Task: estimate the DFT (r2SCAN) result for orthorhombic Al3Ga2Sc3As8 (Cmm2).
Answer: mean electron effective mass 0.28 m_e

Task: estimate the DFT (r2SCAN) result for cubic PtGaAlCu6O8 (F-43m).
Answer: net magnetic moment 0.35 μB/atom

Task: estimate the PET-OMat-S (machine-learned potential) result for Pt2AgCu3 (P4/mmm).
Answer: shear modulus (Hill average) 52.46 GPa, Young's modulus (Hill average) 141.4 GPa, elastic constant C11 235.3 GPa, elastic constant C12 105.0 GPa, elastic constant C13 139.0 GPa and elastic constant C33 168.2 GPa

Q: What does DD-r2SCANH give for orthorhombic AuS2Cl (C2221) (-0.5% uniaxial strain along [100]) (remark: doubtful: the k-points may have missed a band edge, or a crossing of bands)?
A: The theoretical band gap is 1.88 eV.

Q: What does hybrid DFT (HSE06) give for SrPtGa2Si (I4mm)?
A: The theoretical band gap is 0.00 eV.

Task: estimate the DFT (r2SCAN) result for Y6N5F (C2/m) (-1% biaxial strain in the (001) plane).
Answer: volume 14.5 Å³/atom

Task: estimate the r2SCAN+rVV10 result for tetragonal SnAu14Mn (P4/mmm).
Answer: density of states within about 0.4 eV of the Fermi level 0.332 states/eV per atom, spin polarisation near the Fermi level -2.90 % and largest spin moment on one atom 4.487 μB

Q: What does DFT (r2SCAN) give for C4H14F2CoN2O6 (P21/c)?
A: The lowest optical phonon at the zone centre (negative if imaginary) is 54.44 cm⁻¹.